Simulation summary

Cu2CdSnTe4(101)/Ba2TiO4(010); r2SCAN+rVV10; interfacial work of separation 0.63 J/m^2; shortest film–substrate distance 2.02 Å; interface dipole barrier 2.22 eV
ThTe(110)/NbP(103); r2SCAN+rVV10; interfacial work of separation 2.09 J/m^2; shortest film–substrate distance 2.73 Å; contact potential difference -2.37 eV